PET-OMat-S (machine-learned potential) run on Pt1 Si1 Ta1 [Pnma, No. 62] finished: volume = 15 Å³ per atom
GGA-PBEsol run on Y2Mo2O7 pyrochlore, under biaxial strain of +2% in the (001) plane finished: density of electronic states g(E) within roughly 0.4 eV on either side of the Fermi level = 0.309 states/eV per atom, electron spin polarization in an energy window around E_F = 83.37 %, highest spin magnetic moment among all atomic sites = 1.690 μ_B, strain energy = 9.655 meV/atom, average of the two in-plane principal stresses (tension taken as positive) = 6.553 GPa
HSE run on Br2 Cs2 F4 Hf1 [C2/m, No. 12], under biaxial strain of +1% in the (001) plane finished: theoretical minimum direct band gap = 6.314 eV
PET-MAD-S 1.6 (machine-learned potential) run on Mo5 N3 W1 [P3m1, No. 156] (remark: without LO-TO splitting) finished: highest phonon wavenumber at q = 0 (without LO–TO splitting) = 547 cm⁻¹
GGA-PBEsol run on TiCoGe [P-62m], -0.8% uniaxial strain along [0001] finished: volume = 13 Å³ per atom
BEEF-vdW run on Mg2Hg2SSe3 [R3m] finished: volume = 28 Å³ per atom
rVV10 run on Hf2MnFeIr2Al2 [P-4m2] finished: minimum optical phonon frequency ω_min at the Γ point (imaginary modes negative) = 98.27 cm⁻¹
DD-PBE0 run on N2 Si1 [Pa-3, No. 205], under biaxial strain of -1.2% in the (001) plane finished: theoretical energy gap = 7.1 eV